Calculated properties

1. TiNb2C2 (R-3m), (01-18) surface: DFT-r2SCAN surface energy σ 2.45 J/m2
2. VRh8 (#139), (301) slab: DFT-r2SCAN surface energy σ 2.30 J/m2
3. DyV2Ga4 (#139), (312) slab: DFT-r2SCAN surface energy σ 1.48 J/m2
4. TeBr (#12), (201) slab: r2SCAN+rVV10 surface energy σ 0.17 J/m2
5. Y2MnIr3 (#194), (10-10) slab: DFT-r2SCAN surface energy σ 1.98 J/m2
6. Ba2MgH6 (#164), (0001) slab: r2SCAN+rVV10 surface energy σ 0.50 J/m2
7. LiAlSi (#216), (331) slab: DFT-r2SCAN (remark: may be polar) surface energy σ 0.96 J/m2
8. CaPd3O4 (#223), (211) slab, another termination: DFT-r2SCAN surface energy σ 1.77 J/m2
9. Ba2Cu2O3 (C2/m), (111) surface: DFT-r2SCAN surface energy σ 0.39 J/m2
10. Nowotny–Juza LiMgAs, (210) slab: DFT-r2SCAN (remark: perhaps lowered by a distortion) surface energy σ 0.21 J/m2
11. ThHg2Sn (#139), (112) slab: DFT-r2SCAN surface energy σ 0.65 J/m2
12. ordered CdTe0.25S0.75 (#31), (120) slab: r2SCAN+rVV10 surface energy σ 0.45 J/m2
13. CoV2F9 (#164), (01-12) slab: DFT-r2SCAN surface energy σ 0.48 J/m2
14. OsGa2 (Fddd), (131) surface: DFT-r2SCAN surface energy σ 1.76 J/m2
15. ordered Sn0.5Ge0.5O2 (#65), (110) slab: DFT-r2SCAN surface energy σ 1.29 J/m2
16. Fe5B3 (#140), (101) slab: DFT-r2SCAN surface energy σ 2.80 J/m2
17. potassium hexaiodotellurate (#14), (10-3) slab: r2SCAN+rVV10 surface energy σ 0.20 J/m2
18. MnPd6Zn5 (#65), (001) slab: DFT-r2SCAN surface energy σ 1.67 J/m2
19. Er3ZrN4 (#65), (201) slab: DFT-r2SCAN surface energy σ 1.32 J/m2
20. Co2Si-type dinickel germanide, (101) slab, spin polarisation off: DFT-r2SCAN surface energy σ 1.54 J/m2
21. TaReSi (#46), (231) slab: DFT-r2SCAN surface energy σ 2.26 J/m2
22. Ir3Zn2Si (#164), (11-20) slab: DFT-r2SCAN surface energy σ 1.88 J/m2
23. rock-salt CaS (Fm-3m), (100) surface: DFT-r2SCAN surface energy σ 0.51 J/m2
24. Zr3HgO (#63), (021) slab: DFT-r2SCAN surface energy σ 1.59 J/m2
25. CaNbO3 (Pnma), (100) surface: DFT-r2SCAN surface energy σ 1.43 J/m2
26. ZrP2 (Pnma), (102) surface: DFT-r2SCAN surface energy σ 1.20 J/m2
27. C18H5BO2NSClF10 (#2), (1-10) slab: r2SCAN+rVV10 surface energy σ 0.13 J/m2
28. BaIn6 (#65), (100) slab: DFT-r2SCAN surface energy σ 0.41 J/m2
29. PaPd2Sn (Fm-3m), (110) surface: DFT-r2SCAN surface energy σ 1.28 J/m2
30. InGeSe3 (#148), (0001) slab: r2SCAN+rVV10 surface energy σ 0.14 J/m2
31. Na13Pb2 (#2), (212) slab: DFT-r2SCAN surface energy σ 0.30 J/m2
32. Ba3AlSb3 (#64), (001) slab: DFT-r2SCAN surface energy σ 0.31 J/m2